At the HSE12+SOC level, Ba2 S6 Si1 Sn1 (space group C2) (remark: doubtful: it includes the strain energy of another functional's geometry) shows an energy of mixing from BaSiS3 and BaSnS3 in the C2/m structure of 18.33 meV/atom.